Simulation summary

Au_W in a-Ru46W28N26, mean over sites by r²SCAN (remark: not checked against measurements; a learned potential made the glass; only 2 sites gave a value; sites were chosen for an easy hop of the host's atom) => barrier to hop into a neighbouring W vacancy 1.15 eV